First-principles data

tetragonal ZrNbO₄ (P4/mmm) was studied in PBE, where its D_calc equals 6.366 g cm⁻³, its average nearest-neighbor distance equals 2.181 angstrom, its cell length a equals 3.588 angstrom, its lattice parameter c equals 5.028 angstrom and its mean distance between the niobium site and the 8 closest atoms equals 2.175 angstrom.
Within r2SCAN, trigonal Al₂AsSb (P3m1) (biaxial ε∥ = -2%, (0001) plane) is found to have a mean atomic volume of 25 Å^3/atom.
cubic CsSnBr₃ (Pm3̄m) ([110] axis strained by +2%, remaining dimensions unchanged) was studied in PET-OMat-S (machine-learned potential), where its E_strained − E_unstrained equals 1.478 meV atom⁻¹ and its uniaxial stress (tension positive) equals 0.567 GPa.
Within LDA, CuAu-ordered GaAlAs2 (P-4m2) (-1.5% biaxial strain in the (001) plane, other dimensions held) is found to have a me* of 0.15 m_0.
Within rev-vdW-DF2, cubic CrSe₂ (Fd3̄m) is found to have an enthalpy of formation of -0.4 eV per atom.
orthorhombic Mn₂SeSO₈ (Amm2) (ferromagnetic configuration) was studied in r2SCAN, where its max. atomic spin moment ms equals 4.579 Bohr magnetons.
rhombohedral Ni₃Cu₃Sn₂ (R3̄m) (under 16 GPa) was studied in PBE, where its DOS within ~0.2 eV of EF equals 0.387 states/eV per atom.
trigonal ScBN₂ (P3̄m1) (at the lattice parameters of AlBN₂) was studied in rSCAN (remark: doubtful), where its DOS within ~0.2 eV of EF equals 0.490 states/eV per atom.